First-principles data

compound; space group; case; measured; functional; remark; calculated energy gap [eV]
Sn4OF6; P212121; (001) surface, 8.0 Å film; -; HSE06; -; 4.6
(100) GaZn₃Ca surface; I4mm, no. 107; film thickness 8.3 Å; -; r2SCAN; -; 0.0
NbPd2; I4/mmm; (100) surface, 8.4 Å film; -; mBEEF; -; 0.0
Mo₂Ti₃; -; (0001) slab, parent-cubic {111} orientation, thickness of about 9 Å, with replacement of the outermost titanium by niobium; -; HSE06; -; 0.0
Ba₂PN₃; Cmcm, no. 63; -; -; HSE06; -; 2.6
Hg2NbF6; P-31m; (10-10) surface, 8.7 Å film; -; PBEsol; -; 0.0
(101̄1) Hf₃Sc₂N₄ surface; P3̄m1, no. 164; film thickness 10.8 Å; -; rev-vdW-DF2; -; 0.0
(001) Ni₅Pt₆Mo surface; Immm, no. 71; film thickness 5.7 Å; -; r2SCAN; -; 0.0
(110) Pt₂Ta surface; Immm, no. 71; film thickness 11.4 Å; -; vdW-DF-cx; -; 0.0
(110) ordered Nb₂W₂.₅Mo₀.₅ surface; P4/mmm, no. 123; film thickness 9.0 Å; -; r2SCAN; -; 0.0
(112̄0) ordered Na₀.₅Li₀.₅BeP surface; P3̄m1, no. 164; film thickness 3.6 Å; -; PBEsol+D3(BJ); -; 2.1
NbPt8; I4/mmm; (001) surface, 5.9 Å film; -; r2SCAN+SOC; -; 0.0
Ba2LuScAu2Te6; C2/m; -; -; LDA; -; 0.2
RhSr₂; Fm3̄m, no. 225; -; -; HSE06; -; 0.0
(010) Ir₃B₂ surface; Fdd2, no. 43; film thickness 6.0 Å; -; HSE06; -; 0.0
rutile (titanium(IV) oxide); -; -; band gap 3.03 eV (rutile); HSE06; -; 3.4
Al₉Pt₃Ir₃W₈Mo; P1, no. 1; -; -; HSE06; doubtful: the cell isn't fully relaxed; 0.0
Al₄CuTi₅; P4/mmm, no. 123; -; -; MS-B86bl; -; 0.0
(112̄0) Ge₂Si₇C surface; R3m, no. 160; film thickness 3.7 Å; -; HSE06; doubtful; 0.5
(110) GaInLaCa surface; F4̄3m, no. 216; film thickness 5.3 Å; -; HSE06; -; 0.0
Mo₂W₃Nb₃; Immm, no. 71; -; -; HSE12; -; 0.0
CoAsTe; P213; -; -; SCAN+rVV10; -; 0.6
(100) GaIrZr₄ surface; I422, no. 97; film thickness 16.5 Å; -; r2SCAN; -; 0.0
Co₂Mo; -; (001) slab, thickness ≈ 8 Å, indexed as {0001} in the underlying hexagonal cell, Ru substituted for the outermost Co; -; HISS; -; 0.0
(110) BiAgSr₂ surface; Fm3̄m, no. 225; film thickness 8.4 Å; -; HSE12s; -; 0.0
K₂TlCsS₂; Pmn2₁, no. 31; -; -; MN12-SX; -; 2.4
(100) Ni₂SrSb₂ surface; P4/nmm, no. 129; film thickness 4.5 Å; -; HSE06; -; 0.0
AlGaSe₃; C2/m, no. 12; ultrathin sheet, number of layers: 1; -; vdW-DF-C09; -; 1.8
Ba2Ag; I4/mmm; (101) surface, 11.7 Å film; -; PBEsol+D3(BJ); -; 0.0
(100) ordered In₀.₄Ga₀.₆P surface; I4̄m2, no. 119; film thickness 5.9 Å; In0.4Ga0.6P (alloy, F-43m): optical gap 1.85 eV (approximate, 3.5-4 nm film made by ion implantation on GaP(111), optical absorption); HSEsol+SOC; -; 0.9
BiYSe; P4/nmm, no. 129; -; -; rev-vdW-DF2; -; 0.0
Tl5F3Br2; C2/m; (010) surface, 8.6 Å film; -; HSE03+SOC; -; 3.2